compound & symmetry & system & functional & remark & result \\
\hline
tetragonal HfZrO4 & P-4m2 & neutral Zr-on-Hf antisite, 24-atom cell & revPBE & - & calculated largest gap near E_F 4.185 eV; calculated electronic gap between occupied and empty levels 4.185 eV \\
CdO & - & (110)-cut slab, about 8 Å thick, with Hg for the outermost Cd & PBEsol & doubtful & DOS within ~0.2 eV of E_F 0.300 states/eV per atom \\
rhombohedral In3AlP2As2 & R3m & neutral In-on-As antisite (next to 1 Al and 3 In), 32-atom cell, from the pure elements & SevenNet-l3i5 (machine-learned potential) & - & formation energy E_f 1.94 eV \\
orthorhombic HfZr2TiO8 & Amm2 & - & PBE+U & doubtful & electron effective mass m* 1.58 mₑ \\
NiCuAl2 & P4/mmm & - & LDA & - & cell volume per atom 11.8 Å³/atom \\
La4N3H3 & P2/m & (100) surface, 12.0 Å film & PBEsol & - & surface energy per unit area 0.71 J m-2 \\
monoclinic ZrMo3Se3Te5 & Pm & 2D form, 2 layers & r²SCAN+rVV10 & - & calculated energy gap 0.00 eV \\
orthorhombic TiNiSi2 & Pmmm & Ni-site Fe, 1 in 8 & PBEsol & - & unit-cell edge length a 3.507 Å; cell length b 3.733 Å; length of lattice vector c 3.800 Å; avg. dopant–NN distance (12 neighbors) 2.579 Å; ΔV/V (per-atom volumes) 0.069 % \\